First-principles data

Formula, Space group, Theory, Remark, Least direct gap by G0W0 from r2SCAN [eV], Excess of the least direct gap over the band gap by G0W0 from r2SCAN [eV]
BaSm2PdO5, P4/mbm, G0W0@r²SCAN, 4f levels left out, 4.27, 0.09
K3GaV2O8, "C2, #5", G0W0@r²SCAN, -, 6.24, 0.00